First-principles data

formula, space group, functional, result
LiCe₃Pa₃S₈, "R3̄m, no. 166", r2SCAN, "sizes of spin moments (with spin-orbit coupling, Ce) 0.97 μB; sizes of spin moments (with spin-orbit coupling, Pa) 0.81 μB; net spin moment (with spin-orbit coupling) 0.15 μB per formula unit"
Sr₂Au₃Ga₄Sn, "P4̄m2, no. 115", r2SCAN, absorption of a small sphere in water (400 to 700 nm) 19 μm²/μm³; absorption of a small sphere in water (700 to 1350 nm) 5.4 μm²/μm³
La2ZnGa, P4/mmm, r2SCAN, resistivity times mean free path along worst axis 18.0 ×10⁻¹⁶ Ω m²
Sc₂PdSn₂, "C2/m, no. 12", r2SCAN, magnetisation 0.029 T; spin polarisation at Fermi level 18 %
AgBiMo₄O₁₄, "I4, no. 79", r²SCAN shifted to the HSE06 gap, refractive index at 589 nm (across c) 2.09; refractive index at 589 nm (along c) 2.12
GdIrGe₂, "Immm, no. 71", r2SCAN, resistivity times mean free path along worst axis 55.7 ×10⁻¹⁶ Ω m²
Gd3Mg3HgGa2, P-62m, r2SCAN, energy of formation -0.53 eV/atom
Li₂SmSbS₄, "P2/m, no. 10", r2SCAN, electron mass (along b) 0.21 m_e; electron mass (at 6° from c) 0.68 m_e; electron mass (at 6° from the normal to the bc plane) 2.4 m_e
KLi₂As, "Pmmn, no. 59", r2SCAN, gap slope with pressure 144 meV/GPa; theoretical gap slope with log volume -3.04 eV; theoretical least direct gap slope with log volume -3.04 eV; hydrostatic bulk modulus 21.1 GPa
YPdGa₂, "Cmcm, no. 63", r2SCAN, interband ε2 (3 eV) 10; interband ε2 (5 eV) 9.5
CeS₂, "Pnma, no. 62", r2SCAN, log moment slope with log volume 0.14; hydrostatic bulk modulus 69.5 GPa
CsNa₃(NO₃)₄, "R32, no. 155", r²SCAN shifted to the HSE06 gap, refractive index at 589 nm (across c) 1.64; refractive index at 589 nm (along c) 1.40
BaPd₅P₃, "Cmcm, no. 63", r2SCAN, width of hyperbolic range 0.00 eV; mean interband ε2 from 800 to 2500 nm 32
Zr₃RhPt₂In₂Al, "Amm2, no. 38", r2SCAN, bulk modulus 148 GPa
Ir₅In₃, "Cmmm, no. 65", r2SCAN, energy of formation 0.02 eV/atom
Na₃Ti₂VTe₆, "C2/m, no. 12", r²SCAN+rVV10, energy of formation -0.93 eV/atom